Compound, Symmetry, Method, Remark, "Energy of mixing ΔE_mix (reference states: Zr2TaSe6 and Hf2TaSe6, both in space group R-3) [meV/atom]"
HfZrTaSe6, R3, r2SCAN+rVV10, doubtful: it includes the strain energy of another functional's geometry, -0.154